Computed values

Calculations on the neutral barium vacancy (VBa) in rhombohedral BaZnCr2O8 [R-3, no. 148] (48-atom simulation cell, with respect to the elemental phases) with HSE06 (remark: doubtful: it includes the strain energy of another functional's geometry) yield a formation energy of 12.38 eV.
With vdW-DF3-opt2, we obtain for a substitutional cesium impurity at the rubidium site (CsRb) in tetragonal RbCaH2F [P4/mmm, no. 123] (1 of 6 replaced) a theoretical max. energy gap near E_F of 2.993 eV and a theoretical HOMO-LUMO energy gap ΔE_HL of 2.993 eV.
With r2SCAN+rVV10, we obtain for orthorhombic LaCoIr [Imma, no. 74] an enthalpy of formation of -0.34 eV per atom.
Calculations on the (110) surface of orthorhombic Pt3Ni [Pmmm, no. 47] (4.4 Å thick) with EV93 yield a DOS near E_F (about ±0.2 eV) of 1.626 states/eV per atom and a largest atomic spin magnetic moment of 0.929 μ_B.